the reaction Ru(CH2CHCHCH2)(PhEt)* → Ru(cyclo[C(CHCH3)CHCHCHCHCH])(CH2CHCHCH2)* + H* on Ru(0001) precovered with 0.6 PhEt per nm² (1.59 nm² cell, PhEt: ethylbenzene) was studied in r2SCAN+rVV10//rev-vdW-DF2 (remark: the same calculation in rev-vdW-DF2 missed its lab check on clean surfaces' barriers; the barrier may be far too high, as the path may not begin at the reactant's lowest pose), where its transition-state energy relative to that on the clean surface, both referenced to the gas phase equals 0.42 eV.